DFT results

wurtzite AlN in P6_3mc, no. 186, Zr substitutional on Al next to interstitial H, charge +1, spin 1/2, about Cs symmetry, nucleus: Al with 4 N at 1.88 to 1.90 Å, 4.06 Å from the atom with the most spin by r²SCAN on HSE06 geometries (remark: this charge is never the stable one) => aluminum-27 nuclear quadrupole coupling eQV_zz/h 2.87 MHz, spin density integrated over the atom's Voronoi cell 0.009 electrons
theta-Al2O3 in C2/m, no. 12, N substitutional on O next to an O-site vacancy, charge 0, spin 1/2, on the O site with 3 Al at a mean 1.83 Å and the O site with 4 Al at a mean 1.93 Å, about Cs symmetry, nucleus: Al with 4 O at 1.87 to 1.95 Å and 1 N at 1.89 Å, 3.43 Å from the atom with the most spin, mean of 2 alike by HSE06 hybrid DFT (remark: this charge is never the stable one) => aluminum-27 nuclear quadrupole coupling eQV_zz/h -13.0 MHz, ηQ 0.89, spin density integrated over the atom's Voronoi cell 0.090 electrons, local s-channel spin population (PAW-sphere projection) 0.001 electrons, Np↑ − Np↓ in the atom's PAW sphere 0.006 electrons, Nd↑ − Nd↓ in the atom's PAW sphere 0.005 electrons